DFT results

HISS gives a (010) surface slab of Mg₂PtAg₃O₆ (approximately 14 Å in thickness, {11-20}-oriented in the parent hexagonal frame, strontium in place of the outermost magnesium) a work function φ of 3.89 eV. rev-vdW-DF2 predicts that the (10-10) surface of Sc6AgTe2 [P-62m] (20.2 Å film) has a work function φ of 3.55 eV. r²SCAN+rVV10 predicts that Zr₂VN₂(110) surface [No. 12] (8.2-Å-thick slab) has a work function φ of 3.01 eV. r2SCAN predicts that the (110) surface of Rb2NbF2Br4 [C2/m] (11.9 Å film) (remark: doubtful: a missing or small moment may come from starting with too little spin, or none) has a work function φ of 4.25 eV. HSE06 gives Zr₄TiIn₃(100) surface [No. 139] (6.5-Å-thick slab) a work function φ of 3.81 eV. PBEsol gives a (112̄0) surface slab of Ba₆Pd₂Zn (thickness ≈ 8 Å, indices referred to the ordered cell, La substituted for the outermost Ba) a work function φ of 2.41 eV. HSE12+SOC predicts that ZrW₂MoN₂(110) surface [No. 99] (6.4-Å-thick slab) has a work function φ of 3.80 eV. PBEsol predicts that Sc₂HfRu₃(101) surface [No. 123] (9.1-Å-thick slab) has a work function φ of 3.66 eV. OFR2 gives NiAgZn₄(100) surface [No. 12] (8.6-Å-thick slab) a work function φ of 3.68 eV. HSE06 gives YMn₂Ga₄(101) surface [No. 139] (8.0-Å-thick slab) a work function φ of 4.43 eV. HSE06 predicts that TiTaGe(001) surface [No. 139] (14.1-Å-thick slab) has a work function φ of 3.62 eV. HSE06 predicts that MgNiIn(100) surface [No. 62] (17.0-Å-thick slab) has a work function φ of 3.93 eV. r2SCAN gives CaNi₂Ga(101̄0) surface [No. 194] (3.5-Å-thick slab) a work function φ of 3.05 eV. vdW-DF2 predicts that AuZn₅(101̄0) surface [No. 189] (16.5-Å-thick slab) has a work function φ of 4.15 eV. HSE06 gives MgZr₃Rh₄(112̄0) surface [No. 166] (4.6-Å-thick slab) a work function φ of 3.91 eV. r2SCAN gives YbCeSe₃(110) surface [No. 63] (15.2-Å-thick slab) a work function φ of 5.09 eV.